Simulation summary

fluorinated m-ZrO$_2$(-111) with 18.0 F/nm², ligand transfer F* + HCOOH → HCOO* + HF, which hands HCOO to a top Zr atom (originally bonded to 5 F and 3 O), in-plane supercell area: 1.33 nm2; rev-vdW-DF2//r²SCAN+rVV10 (remark: r2SCAN+rVV10 missed its lab check on barriers; the product has a lower form; the starting site has a lower form; the surface is metastable, as it has a lower form); overall barrier (largest rise from any state to a later one, desorption included): 1.33 eV
H$_2$* on Al-terminated θ-CuAl$_2$(001) with 21.9 H* per nm² already present, periodic surface cell of 1.46 square nanometres; r²SCAN+rVV10//rev-vdW-DF2 (remark: the same calculation in rev-vdW-DF2 missed its lab check on clean surfaces; a stray imaginary mode, so a lower structure may lie near); adsorption energy (negative if bound): -0.03 eV; change in adsorption energy from the clean surface (positive if weaker): 0.02 eV
Ni2Al3 [P-3m1], dissolved Cu, rich limits set by the pure elements or spontaneous vacancies, ignoring other compounds; RPBE on r²SCAN geometries (remark: the same calculation in r2SCAN missed its lab check); equilibrium activation energy of diffusion by Ni vacancies, from its most stable site (Ni-rich): 5.02 eV; equilibrium activation energy of diffusion by Ni vacancies, from its most stable site (Al-rich): 2.94 eV
bond scission in SiH$_2$CH$_3$* to give CH$_3$* and SiH$_2$* on NiSi(010) with a mixed Ni–Si termination (axis convention b < a < c); optB88-vdW//rev-vdW-DF2 (remark: the same calculation in rev-vdW-DF2 missed its lab check; a bond is so stretched that an adsorbate may be little more than its pieces); activation barrier from the adsorbed reactant: 0.84 eV
unsupported 3-cation-layer Hf$_{0.5}$Zr$_{0.5}$O$_2$ (101) slab cleaved from the tetragonal P42/nmc phase, (hkl) relative to a 3.6 Å × 3.6 Å × 5.2 Å cell, planes alternately Hf and Zr, in-plane lattice parameters relaxed, areas from the bulk cut, adsorbate-free; HSE06 on r²SCAN+rVV10 geometries (remark: this method missed its lab check; the k-mesh can miss a band edge); ionisation energy (from the bulk band edge, face with the higher vacuum level): 8.26 eV; ionisation energy (from the bulk band edge, face with the lower vacuum level): 8.23 eV
single oxygen vacancy flanked by 2 N that substitute for 2 O, near the interface of amorphous SiO$_2$ on amorphous InGaZnO$_4$, depth in a-SiO$_2$ = 0.3 Å, relative to interface 1; HISS (remark: one site in one model; one charge is only metastable; the defect moves or rebonds away from this site; includes a wider rearrangement of the stack; the same calculation in HSE06 missed its lab check); transition level above valence band of amorphous InGaZnO4 (0/-1): 5.60 eV; transition level above valence band of amorphous InGaZnO4 (0/-2): 4.31 eV
non-crystalline In-Zn oxide of metal composition In:Zn = 1:1, O atom (bonded to 3 In; 2.56 Å from the defect) at interstitial H (charge -1; as a hydroxyl; nearest metals Zn at 2.5 Å, In at 2.6 Å, In at 2.8 Å, Zn at 2.8 Å and In at 3.5 Å); r2SCAN (remark: such values missed their lab check; a learned potential made the glass; it may ionize in a larger cell; metals trap two of the electrons, and in HSE06 such forms are almost never as stable as charge +1; includes a lasting rearrangement of the glass); quadrupole coupling C_Q of ¹⁷O: 5.96 MHz; field-gradient asymmetry η: 0.16
rhombohedral perovskite LaAlO$_3$, Sr$_\text{La}$, μ$_{tot}$(q = 0) = 1 μB, μ$_{tot}$(q = -1) = 0 μB; HISS (remark: such values missed their lab check); effective phonon energy (charge 0, along the 0/-1 configuration coordinate): 28 meV; relaxation energy (charge -1, from the geometry of charge 0): 1.30 eV; Huang Rhys factor (charge -1, from the geometry of charge 0): 36; effective phonon energy (charge -1, along the 0/-1 configuration coordinate): 31 meV; emission width at 0 K (electron capture at charge 0): 0.56 eV
AuAl$_2$ [Fm-3m], Sb$_\text{Al}$; r2SCAN (remark: not checked against measurements); solution energy (against bulk Sb and bulk Al): 1.32 eV
rutile TiO$_2$ [P4$_2$/mnm], Rh$_\text{Ti}$, q = 0, S = 1/2, ~C_2h; DD-PBE0 on HSE06 geometries; net spin on all the O atoms: 0.40 electrons; net spin on all the Rh atoms: 0.61 electrons; net spin on all the Ti atoms: -0.01 electrons
isolated h-BN monolayer, one impact of a neutral 25 eV H atom, normal incidence on a 0 K slab, aimed 0.1 Å off the highest B, the path missing an B at the top by 0.10 Å and an N at the top by 1.38 Å, z measured downward from the host's highest atom, negative above it; r²SCAN molecular dynamics (remark: one trajectory, not a mean); gain in potential energy (at 0.1 fs): -0.04 eV; gain in potential energy (at 1 fs): -0.01 eV; gain in potential energy (at 2 fs): 0.24 eV; gain in potential energy (at 2.9 fs): 2.92 eV; gain in potential energy (at 3.8 fs): 22.78 eV; gain in potential energy (at 4.6 fs): 4.91 eV
non-crystalline In-Ga oxide of metal composition In:Ga = 2:1, O atom (bonded to 2 In and 1 Ga; 1.77 Å from the defect) at interstitial H (charge -1; as a hydroxyl; nearest metals Ga at 2.3 Å, Ga at 2.4 Å, In at 2.6 Å, In at 2.8 Å and Ga at 3.0 Å); HSE06 on r²SCAN geometries (remark: such values missed their lab check; a learned potential made the glass; it may ionize in a larger cell; metals trap two of the electrons, and in HSE06 such forms are almost never as stable as charge +1; includes a lasting rearrangement of the glass; the sign means little, as η is near 1); quadrupole coupling C_Q of ¹⁷O: 5.13 MHz
cleavage of the Si–Ge bond by aqueous F⁻ in the Si(OH)$_3$-Ge(GeH$_3$)$_3$ cluster model of SiGe, explicit solvation by 3 further H2O, 1 mol dm⁻³ etchant, by an associative mechanism; LC-ωPBE-D3(BJ)/SMD//B3LYP-D4 (remark: this method missed its lab check); Gibbs energy of the reactant complex relative to the separated reactants (25 °C): 18.4 kJ/mol; Gibbs energy of the first transition state relative to the separated reactants (Si-F forms, 25 °C): 47.2 kJ/mol; Gibbs energy of the first intermediate relative to the separated reactants (adduct, 25 °C): 36.4 kJ/mol; Gibbs energy of the second transition state relative to the separated reactants (Si-Ge breaks, 25 °C): 45.6 kJ/mol; Gibbs energy of the second intermediate relative to the separated reactants (with the bond broken and a new group on the center, 25 °C): 15.1 kJ/mol; Gibbs energy of the third transition state relative to the separated reactants (H transfer, 25 °C): 34.0 kJ/mol
bare Mo(110), band of the antisymmetric Mo-C stretch of C bonded to three Mo, O and W (the 3rd highest in wavenumber of 3 such; one mode per cell) at the reacting site after the step W(CO)6 → W(CO)5* + CO*, 1.1 nm² cell; r²SCAN+rVV10 (remark: such values missed their lab check in r2SCAN+rVV10; the product may have lower forms); harmonic wavenumber: 329 cm-1
amorphous HfO2 between Ti3AlC(001) electrodes, Ti atom (bonded to 1 C at 2.15 Å, 2 O at 2.22 to 2.28 Å and 2 Al at 2.93 to 3.14 Å; bonded to the added O; in the electrode's outer plane) at interstitial O (1.2 Å outside the electrode's outer plane) in a stack; r2SCAN (remark: one small model of the interface; includes a wider rearrangement of the stack; the stack's own moments are left out); Bader charge of Ti (ground state): 1.19 e
H-transfer step from adsorbed CHCHCCCHCHCC to the Rh(100) surface, CHCHCCCHCHCC* → CCHCCCHCHCC* + H*; r²SCAN+rVV10//rev-vdW-DF2 (remark: the same calculation in rev-vdW-DF2 missed its lab check); activation barrier from the adsorbed reactant: 0.66 eV
Au [Fm-3m], La$_\text{Au}$; r2SCAN (remark: not checked against measurements); solution energy (against bulk La): -1.82 eV
the second intermediate in the aqueous cleavage of the Si-N bond of Si(OH)3-NHSiH3 (a cluster model of silicon nitride) by OH⁻, 4 further explicit waters, etchant at 1 mol/L, associative path; at this point: adduct; ωB97M-V/SMD//B3LYP-D4; Si-N Wiberg bond order (bond to the leaving group): 0.37; intrinsic atomic orbital charge on the central Si: 1.85 e; intrinsic atomic orbital charge on the leaving N: -0.94 e
BeO, layered hexagonal, buckling suppressed by constraint, Zn dopant on 50% of cation sites, zero pressure, one Be$_{24}$Zn$_{24}$O$_{48}$ SQS; LDA (remark: not checked against measurements); lattice constant a: 3.009 Å; lattice constant c: 4.671 Å
amorphous In-Zn oxide (In:Zn = 1:5), Zn atom (bonded to 4 O; 3.79 Å from the defect) at interstitial H (charge -1; as H on metal; nearest metals Zn at 1.7 Å, Zn at 1.7 Å, Zn at 1.7 Å, Zn at 3.3 Å and Zn at 3.4 Å); r2SCAN (remark: such values missed their lab check; a learned potential made the glass; usually not the lowest form at this charge); quadrupole coupling C_Q of ⁶⁷Zn: 21.9 MHz; field-gradient asymmetry η: 0.46
bare (010) face of beta-Ga$_2$O$_3$, F atom (bonded to Ga of the surface) of reacted MoF6 (split into F4Mo (on Ga and O) and 2 × F (on Ga)), surface coverage 0.73 nm⁻²; r²SCAN ΔSCF on r²SCAN+rVV10 geometries (remark: not checked against measurements; the surface is metastable, as it has a lower form; other products may be lower); core-level F 1s binding-energy shift (relative to F bonded to Mo in gaseous MoF6): -3.63 eV; initial-state part of the F 1s shift (relative to F bonded to Mo in gaseous MoF6): -3.11 eV; final-state (screening) part of the F 1s shift (relative to F bonded to Mo in gaseous MoF6): -0.52 eV
protonolysis channel of the gas-phase TiF$_4$ + CH$_3$C(O)OH reaction leading to Ti(CH$_3$C(O)O)F$_3$ + HF; PBE0-D3(BJ)//ωB97X-D3(BJ) (remark: the same calculation in ωB97M-V missed its lab check on transition metals' reaction enthalpies); reaction enthalpy at 298 K: 25.4 kJ/mol
OH-terminated amorphous InGaZnO$_4$ (6.9 OH nm⁻²), reaction OH* + H2O2 → OOH* + H2O (surface group's replacement), computational cell spanning 1.16 nm^2; transition-state theory on rev-vdW-DF2//r²SCAN+rVV10 (remark: not checked against measurements; a higher saddle may lie on the way; one patch of a glass that a learned potential made; the products lie above the transition state); log10 of the rate constant of crossing the barrier in s⁻¹ (from the adsorbed state, 400 °C): 7.7
single Se atom on free-standing 1L h-BN with a 5-7-7-5 Stone–Wales defect, transition state for passage through the defect, whose two faces differ after relaxation, one taken as the upper; HSE06-D3(BJ) on r²SCAN+rVV10 geometries (remark: bonds of the sheet break open; new bonds form within the sheet; the atom heals the defect); calculated gap between the filled and empty levels at Γ (in a periodic sheet of 72 atoms): 4.92 eV
hydroxylated α-cristobalite SiO$_2$(101) (single silanols, 4.9 OH/nm²), band of the symmetric C-H stretch of CH2 bonded to C and O (3 modes per cell) at the reacting site after the step O-H* + Hf(OEt)4 → O-Hf(OEt)3* + EtOH, slab model with a cell area of 1.6 nm²; PBEsol (remark: not checked against measurements; the product may have lower forms; rough, from few k-points); infrared intensity (per cell, summed over both in-plane directions): 49 km/mol
a-InGaZnO (In:Ga:Zn = 4:1:1), Zn atom (neighbours O at 1.93, 1.95 and 2.07 Å; H at 1.68 Å; nearest metal Ga at 3.03 Å; 1.68 Å from the defect) at an O vacancy holding one H (charge -1; as H on metal; the missing O was bonded to 2 In, 1 Ga and 1 Zn; nearest metals In at 1.7 Å, Ga at 1.8 Å, Zn at 2.3 Å, In at 2.5 Å and Zn at 3.8 Å); r²SCAN ΔSCF (remark: not checked against measurements; a learned potential made the glass; metals trap two of the electrons, and in HSE06 such forms are almost never as stable as charge +1; without the cell's charged background, about 0.2 eV higher per unit of positive charge); core-level Zn 2p binding-energy shift (relative to its element's mean in the defect-free film): -0.31 eV
aqueous cleavage of the Si-Si bond of Si(OH)F-Si on an edge of a ten-atom cage cut from silicon and capped with H, as on a (100) face (a cluster model of silicon) by acid hydrolysis with H3O⁺, explicit solvation by 3 further H2O, 1 mol dm⁻³ etchant, by an associative mechanism; LC-ωPBE-D3(BJ)/SMD//B3LYP-D4 (remark: this method missed its lab check; the change with temperature is unreliable; probably too high, as the hydronium must stay beside the bond); log10 of the Eyring rate per bond in s⁻¹ (80 °C, 1 mol/L of etchant): -9.8; log10 of the Eyring rate per bond in s⁻¹ (160 °C, 1 mol/L of etchant): -7.7
Mn_Mo–H_ad defect pair in a free-standing trigonal-prismatic (2H) MoSe$_2$ monolayer; rev-vdW-DF2 (remark: the same atoms are lower as another defect; not checked against measurements); binding energy (positive if they attract) (between neutral defects): 0.89 eV
HfO$_2$ [Pca2$_1$], nearest-neighbor La$_\text{Hf}$–Y$_\text{Hf}$ pair, charge -1, spin 1/2, about C1 symmetry, nucleus: La with 8 O at 2.29 to 3.08 Å, part of the defect, 2.29 Å from the atom with the most spin; DD-PBE0 on HSE06 geometries (remark: this charge is never the stable one; the electron may be partly the host's own; the isotropic part lacks core polarization); isotropic ¹³⁹La hyperfine coupling a: 142 MHz; axial ¹³⁹La hyperfine coupling b (A∥ = a + 2b): 55.6 MHz
Langmuir–Hinshelwood step Ni(acac)2* + O* → Ni(acac)* + CH$_3$C(O)$_2$CHC(CH$_3$)O* over Ni(111), acac: acetylacetonate; harmonic transition-state theory on rev-vdW-DF2 (remark: this method missed its lab check on barriers); log10 of the forward rate constant in s⁻¹ (200 °C, per site at unit coverages): -5.3; log10 of the forward rate constant in s⁻¹ (300 °C, per site at unit coverages): -1.9; log10 of the forward rate constant in s⁻¹ (400 °C, per site at unit coverages): 0.5; log10 of the backward rate constant in s⁻¹ (300 °C, per site at unit coverages): 8.7
non-crystalline Ga-Zn oxide of metal composition Ga:Zn = 1:1, O atom (bonded to 2 Ga and 1 Zn at 1.83 to 1.98 Å), pristine, quenched model 5; HSE06 on r²SCAN geometries (remark: such values missed their lab check; a learned potential made the glass); quadrupole coupling C_Q of ¹⁷O: 5.51 MHz
4H-SiC(0001) surface with each topmost Si atom terminated by one OH group, band of the bend of OH bonded to Si (7 modes per cell) at the reacting site before the step O-H* + Hf(NMe2)4 → O-Hf(NMe2)3* + HNMe2, slab model with a cell area of 1.0 nm²; rev-vdW-DF2 (remark: not checked against measurements; an idealized termination); infrared intensity (per cell, field normal to the surface): 210 km/mol